DFT results

## VZrMoS6 [P3m1, #156]
HSE results
largest single-site spin moment (m_max): 1.236 μ_B

## VFeSc2O6 [R3, #146], -1.6% biaxial strain parallel to (0001)
HSE results
largest single-site spin moment (m_max): 4.125 μ_B
strain energy per atom: 6.969 meV per atom
avg. in-plane stress (+ = tension): -6.533 GPa

## Bi2MnBaO8 [C2/m, #12]
vdW-DF-cx results
largest single-site spin moment (m_max): 2.541 μ_B

## AuUCsTe3 [Cmcm, #63], +1.2% biaxial strain parallel to (010)
HSE results
largest single-site spin moment (m_max): 2.056 μ_B

## Rb2FeF5 [P4/mmm], +3% uniaxial strain along [001], other dimensions held
HSE results
largest single-site spin moment (m_max): 4.320 μ_B
strain energy per atom: 4.323 meV per atom
tension-positive uniaxial stress: 2.516 GPa
lab value: unstrained Rb2FeF5 (Pnma): ordered moment 3.4 μB (for Fe, extrapolated to low temperature, non-collinear, neutron diffraction)

## CrK3O4 [I-42m, #121]
MGGAC results
largest single-site spin moment (m_max): 0.941 μ_B

## Pt3MoS8 [C2/m, #12]
HSE results
remark: not the ground state
largest single-site spin moment (m_max): 1.659 μ_B

## GdF3 [P6_3/m, #176]
HSE results
largest single-site spin moment (m_max): 6.845 μ_B

## VZn2Se4 [I-4, #82], +1.2% biaxial strain parallel to (001)
HSE results
largest single-site spin moment (m_max): 1.207 μ_B

## MnHgBr6 [C2/m, #12]
SCAN+rVV10 results
largest single-site spin moment (m_max): 3.183 μ_B

## MnUBa2O6 [Fm-3m, #225]
optB88-vdW+U results
remark: doubtful: the cell isn't fully relaxed
largest single-site spin moment (m_max): 1.798 μ_B

## ZnGdAsO [P4/nmm, #129]
v2-sregTM results
largest single-site spin moment (m_max): 6.780 μ_B

## Na2RuBr6 [R-3]
r2SCAN+rVV10 results
largest single-site spin moment (m_max): 1.457 μ_B

## AlCr3Mn2S8 [R-3m, #166]
HISS results
largest single-site spin moment (m_max): 4.483 μ_B

## beta-O [R-3m, #166], external pressure of 0.5 GPa
TPSSh results
largest single-site spin moment (m_max): 0.811 μ_B

## La2ScFeO6 [P-6m2]
HSEsol results
largest single-site spin moment (m_max): 4.156 μ_B